Calculated properties

Compound; Space group; Case; Method; Remark; Result
diamond (carbon); -; silver interstitial, minimum-energy geometry along the jump path; PBEsol; "a rival form or path lies close; the same calculation in r2SCAN missed its lab check"; relaxation volume in charge state 0 23.0 Å^3
disilicon dinitride oxide; Cmc21, orthorhombic; nitrogen vacancy, charge-state-specific ground-state geometry; DD-r2SCAN; "the same atoms are lower as another defect; not checked against measurements"; relaxation volume in charge state 0 -3.7 Å^3
β-Si3N4; P63/m; Hf on Si's site, in its lowest form at each charge; r2SCAN; not checked against measurements; "relaxation volume in charge state -1 with the Fermi level at the valence band maximum 13.8 Å^3; V_rel (q = -1, EF = CBM) 11.5 Å^3"
sapphire (alumina); -; defect pair of a hydrogen interstitial and magnesium replacing aluminum, charge-state-specific ground-state geometry; DD-r2SCAN; not checked against measurements; "relaxation volume in charge state 0 6.1 Å^3; formation energy sensitivity to equibiaxial tensile strain in the (001) plane for the defect with charge 0, ∂E_form/∂ε -167 meV/%; strain derivative of the defect formation energy for uniaxial stress along [100] (tensile strain positive), charge state 0, minimum over defect orientations -93 meV/%; strain derivative of the defect formation energy for uniaxial stress along [100] (tensile strain positive), charge state 0, maximum over defect orientations -38 meV/%"
alpha-quartz SiO2; P3221; S on O's site, in its lowest form at each charge; DD-r2SCAN; not checked against measurements; "relaxation volume in charge state +1 with the Fermi level at the valence band maximum 12.9 Å^3; V_rel (q = +1, EF = CBM) 33.6 Å^3"
AlMo3; Pm-3n, cubic; oxygen interstitial, another low-energy site, O with 1 Al and 2 Mo neighbors, 1.41 Å from the nearest ideal Al lattice position; r2SCAN; rough, from a coarse k-mesh; relaxation volume 9.5 Å^3
dihafnium silicide; I4/mcm, tetragonal; nitrogen displaced off-center from the silicon lattice site; r2SCAN; -; "relaxation volume in a 192-site supercell -8.9 Å^3; distance from the point-defect atom to the closest silicon atom 1.97 Å; Δr(N), displacement of the defect atom from the site centre 0.70 Å"
HfZrO4; Pc; N on O's site, an ordered alloy, in its lowest form at each charge; DD-r2SCAN; not checked against measurements; "relaxation volume in charge state -1 with the Fermi level at the valence band maximum 2.9 Å^3; V_rel (q = -1, EF = CBM) 0.7 Å^3; dE_f/dε_∥ ((001) biaxial strain, tension positive, charge state -1, EF = E_VBM) -33 meV/%; rate of change of formation energy with axial tensile strain, stress applied along [100] only, charge -1, electron chemical potential at the valence band maximum 18 meV/%"
W; Im-3m; O trapped at a vacancy, O next to 5 W; r2SCAN; rough, from a coarse k-mesh; relaxation volume -3.4 Å^3
cobalt disilicide; Fm-3m, cubic; sulfur interstitial; r2SCAN; -; "relaxation volume in a 192-site supercell 14.5 Å^3; distance from the point-defect atom to the closest silicon atom 2.09 Å; net atomic charge of the S defect atom from Bader analysis -1.27 e"
cubic indium oxide; -; defect pair of the oxygen self-interstitial and a hydrogen interstitial, charge-state-specific ground-state geometry; HSE06; "the pair may not be bound; not checked against measurements"; "relaxation volume in charge state +2 with the Fermi level at the valence band maximum 14.2 Å^3; V_rel (q = +2, EF = CBM) 26.1 Å^3"
zinc-blende gallium arsenide; F-43m, cubic; phosphorus replacing gallium, charge-state-specific ground-state geometry; r2SCAN; -; "relaxation volume in charge state +1 with the Fermi level at the valence band maximum 3.6 Å^3; V_rel (q = +1, EF = CBM) 21.4 Å^3; dE_f/dε_∥ ((001) biaxial strain, tension positive, charge state +1, EF = E_VBM) -19 meV/%; rate of change of formation energy with axial tensile strain, stress applied along [110] only, charge +1, electron chemical potential at the valence band maximum -9 meV/%"
zinc-blende ZnS; F-43m, cubic; sodium replacing zinc, charge-state-specific ground-state geometry; HSE06; not checked against measurements; "relaxation volume in charge state -1 with the Fermi level at the valence band maximum 11.6 Å^3; V_rel (q = -1, EF = CBM) 1.5 Å^3; dE_f/dε_∥ ((001) biaxial strain, tension positive, charge state -1, EF = E_VBM) -45 meV/%; rate of change of formation energy with axial tensile strain, stress applied along [110] only, charge -1, electron chemical potential at the valence band maximum -23 meV/%"
baddeleyite (zirconia); -; bismuth replacing zirconium, charge-state-specific ground-state geometry; HSE06; not checked against measurements; "relaxation volume in charge state -1 with the Fermi level at the valence band maximum 11.3 Å^3; V_rel (q = -1, EF = CBM) 11.8 Å^3; dE_f/dε_∥ ((001) biaxial strain, tension positive, charge state -1, EF = E_VBM) -220 meV/%; rate of change of formation energy with axial tensile strain, stress applied along [100] only, charge -1, electron chemical potential at the valence band maximum -94 meV/%"
anatase titanium dioxide; -; oxygen vacancy, charge-state-specific ground-state geometry; HSE06; not checked against measurements; "relaxation volume in charge state +2 with the Fermi level at the valence band maximum 9.8 Å^3; V_rel (q = +2, EF = CBM) 9.4 Å^3; dE_f/dε_∥ ((001) biaxial strain, tension positive, charge state +2, EF = E_VBM) -59 meV/%; strain derivative of the defect formation energy for uniaxial stress along [100] (tensile strain positive), charge state +2, EF at the VBM, minimum over defect orientations -108 meV/%; max ∂E_form/∂ε for [100] uniaxial stress, tension positive, maximum taken over orientations, charge state q = +2, εF = VBM 61 meV/%"
β-Ga2O3; C2/m; interstitial Ni, in the lowest form on its migration path; HSE06; "a rival form or path lies close; not checked against measurements"; "relaxation volume in charge state +2 with the Fermi level at the valence band maximum 15.6 Å^3; V_rel (q = +2, EF = CBM) 30.4 Å^3"
BN; F-43m; interstitial W, in the lowest form on its migration path; r2SCAN; "a rival form or path lies close; not checked against measurements"; "relaxation volume in charge state +2 with the Fermi level at the valence band maximum 25.8 Å^3; V_rel (q = +2, EF = CBM) 26.9 Å^3"
zinc-blende gallium phosphide; F-43m, cubic; titanium replacing gallium, charge-state-specific ground-state geometry; DD-r2SCAN; not checked against measurements; "relaxation volume in charge state +1 with the Fermi level at the valence band maximum 5.8 Å^3; V_rel (q = +1, EF = CBM) 3.0 Å^3; dE_f/dε_∥ ((001) biaxial strain, tension positive, charge state +1, EF = E_VBM) -38 meV/%; rate of change of formation energy with axial tensile strain, stress applied along [110] only, charge +1, electron chemical potential at the valence band maximum -19 meV/%"
α-quartz germanium dioxide; P3121, trigonal; oxygen–germanium divacancy, charge-state-specific ground-state geometry; HSEsol; not checked against measurements; "relaxation volume in charge state +1 with the Fermi level at the valence band maximum -19.5 Å^3; V_rel (q = +1, EF = CBM) -12.4 Å^3"
cassiterite (tin dioxide); -; carbon replacing oxygen, charge-state-specific ground-state geometry; r2SCAN; not checked against measurements; "relaxation volume in charge state -1 with the Fermi level at the valence band maximum 8.2 Å^3; V_rel (q = -1, EF = CBM) -0.4 Å^3"
NbAl3; I4/mmm; O migration by the interstitial mechanism, at the highest saddle for diffusion within the (001) plane, O next to 3 Al; r2SCAN; rough, from a coarse k-mesh; relaxation volume 8.9 Å^3
wurtzite aluminum nitride; P63mc, hexagonal; aluminum-on-nitrogen antisite, charge-state-specific ground-state geometry; HSE06; not checked against measurements; "relaxation volume in charge state 0 20.1 Å^3; formation energy sensitivity to equibiaxial tensile strain in the (001) plane for the defect with charge 0, ∂E_form/∂ε -301 meV/%; ∂E_form/∂ε for [100] uniaxial loading with free lateral relaxation, tensile strain positive, charge 0 -107 meV/%"
hafnium oxide; Pca21, orthorhombic; silicon replacing hafnium, charge-state-specific ground-state geometry; HSE06; not checked against measurements; "relaxation volume in charge state +1 with the Fermi level at the valence band maximum -1.9 Å^3; V_rel (q = +1, EF = CBM) -0.5 Å^3"
diamond cubic silicon; -; tellurium at a substitutional site, charge-state-specific ground-state geometry; HSE06; -; "relaxation volume in charge state +2 with the Fermi level at the valence band maximum 13.5 Å^3; V_rel (q = +2, EF = CBM) 7.8 Å^3; dE_f/dε_∥ ((001) biaxial strain, tension positive, charge state +2, EF = E_VBM) -104 meV/%; rate of change of formation energy with axial tensile strain, stress applied along [110] only, charge +2, electron chemical potential at the valence band maximum -48 meV/%"
orthorhombic nickel monosilicide; Pnma, orthorhombic; boron interstitial, minimum-energy geometry along the jump path; RPBE; "a rival form or path lies close; not checked against measurements"; relaxation volume 5.7 Å^3
3C-silicon carbide; -; iron replacing silicon, charge-state-specific ground-state geometry; r2SCAN; not checked against measurements; "relaxation volume in charge state 0 2.7 Å^3; formation energy sensitivity to equibiaxial tensile strain in the (001) plane for the defect with charge 0, ∂E_form/∂ε -51 meV/%; strain derivative of the defect formation energy for uniaxial stress along [110] (tensile strain positive), charge state 0, minimum over defect orientations -27 meV/%; strain derivative of the defect formation energy for uniaxial stress along [110] (tensile strain positive), charge state 0, maximum over defect orientations -27 meV/%"
face-centered cubic cobalt; -; magnesium at a substitutional site; RPBE; this method missed its lab check; "relaxation volume 5.6 Å^3; slope of the defect formation energy versus biaxial strain in the (111) plane (tensile positive) -96 meV/%; dE_f/dε (uniaxial stress ∥ [100], tensile ε > 0) -18 meV/%"
α-calcium fluoride; -; fluorine–calcium divacancy, charge-state-specific ground-state geometry; DD-r2SCAN; not checked against measurements; "relaxation volume in charge state -2 with the Fermi level at the valence band maximum 18.0 Å^3; V_rel (q = -2, EF = CBM) -4.8 Å^3"
WC-type tantalum nitride; -; sulfur replacing tantalum; RPBE; "a doubtful electronic state; not checked against measurements"; "relaxation volume 2.4 Å^3; slope of the defect formation energy versus biaxial strain in the (001) plane (tensile positive) -107 meV/%; dE_f/dε (uniaxial stress ∥ [100], tensile ε > 0) -38 meV/%"
CuAu-I ordered InGaAs2; P-4m2; interstitial Li, an ordered alloy, in the lowest form on its migration path; r2SCAN; "a rival form or path lies close; not checked against measurements"; "relaxation volume in charge state +1 with the Fermi level at the valence band maximum 10.4 Å^3; V_rel (q = +1, EF = CBM) 25.8 Å^3"
IGZO; P2/m, monoclinic; chromium interstitial, ordered-cation model, at the energy minimum of the migration pathway; HSE06; "depends on the cell's size; a rival form or path lies close; not checked against measurements"; "relaxation volume in charge state +3 with the Fermi level at the valence band maximum 31.1 Å^3; V_rel (q = +3, EF = CBM) 42.1 Å^3"
wurtzite gallium nitride; P63mc, hexagonal; hydrogen interstitial, minimum-energy geometry along the jump path; PBEsol; "a rival form or path lies close; not checked against measurements"; "relaxation volume in charge state +1 with the Fermi level at the valence band maximum 7.3 Å^3; V_rel (q = +1, EF = CBM) 12.9 Å^3"